Formula	Case	Theory	C–H separation at the saddle point for the bond that breaks [Å]	Lower bound on ν_imag of the transition state [cm⁻¹]
bare Cu(110) surface	reaction aniline → C6H6N* + H* (by C-H scission), cell footprint 1.08 nm²	r2SCAN+rVV10	1.74	1064